First-principles data

1. wurtzite GaN (P63mc), Al on Ga's site next to a vacancy of Ga, charge -1, spin 1, about C1 symmetry, nucleus: Ga with 4 N at 1.92 to 1.96 Å, 1.92 Å from the atom with the most spin, the highest in isotropic coupling's size of 3 such: DD-PBE0 on HSE06 geometries (remark: the isotropic part lacks core polarization) A_iso(⁶⁹Ga) -48.8 MHz, axial hyperfine coupling constant b of ⁶⁹Ga (with A∥ = a + 2b) 0.45 MHz
2. cubic gallium phosphide, Ga-site vacancy (VGa), charge -1, spin 1, about C3v symmetry, nucleus: Ga with 4 P at 2.34 to 2.37 Å, 2.34 Å from the atom with the most spin, mean of 3 alike: PBEsol on HSE06 geometries (remark: the isotropic part lacks core polarization) A_iso(⁶⁹Ga) -12.1 MHz, axial hyperfine coupling constant b of ⁶⁹Ga (with A∥ = a + 2b) 0.83 MHz
3. InGaZnO4 (P2/m), Zn on Ga's site next to Zn on Ga's site, Ga and Zn ordered in rows, charge +1, spin 3/2, about Cs symmetry, nucleus: Ga with 5 O at 1.84 to 2.15 Å, 3.97 Å from the atom with the most spin, mean of 2 alike: HSE06 hybrid DFT (remark: the isotropic part lacks core polarization) A_iso(⁶⁹Ga) -22.8 MHz, axial hyperfine coupling constant b of ⁶⁹Ga (with A∥ = a + 2b) 0.39 MHz
4. monoclinic gallium oxide, vacancy-F pair (VGa–FO), charge +1, spin 3/2, on the Ga site with 4 O at a mean 1.84 Å and the O site with 3 Ga at a mean 1.91 Å, about Cs symmetry, nucleus: Ga with 6 O at 1.93 to 2.07 Å, 1.99 Å from the atom with the most spin, mean of 2 alike: r²SCAN on HSE06 geometries (remark: the ground state is unsure; the isotropic part lacks core polarization; in a test radical the isotropic part was over 25% off the all-electron value) A_iso(⁶⁹Ga) -25.0 MHz, axial hyperfine coupling constant b of ⁶⁹Ga (with A∥ = a + 2b) -0.25 MHz
5. zinc-blende GaAs (F-43m), Ga on As's site, charge -1, spin 1/2, about C3v symmetry, nucleus: Ga with 4 As at 2.46 Å, 6.23 Å from the atom with the most spin, mean of 3 alike: r²SCAN on HSE06 geometries (remark: the isotropic part lacks core polarization; in a test radical the isotropic part was over 25% off the all-electron value) A_iso(⁶⁹Ga) 37.4 MHz, axial hyperfine coupling constant b of ⁶⁹Ga (with A∥ = a + 2b) 6.12 MHz